Computed values

amorphous Si1O1.22N0.52 on GaN by r2SCAN (remark: a learned potential made the glass) => density ρ of the insulating film 2.41 g/cm³, gate dielectric optical permittivity ε_opt 2.59
interface between a-SiO0.8N0.8 and 4H-SiC by r2SCAN (remark: a learned potential made the glass) => density ρ of the insulating film 2.49 g/cm³, gate dielectric optical permittivity ε_opt 2.88